HSE06 run on orthorhombic B4P2AsSb (Pmm2), at 10 GPa finished: calculated direct band gap = 1.394 eV
PET-OMat-S (machine-learned potential) run on Hg5SSe3Te (Imm2) finished: bulk modulus B = 40 GPa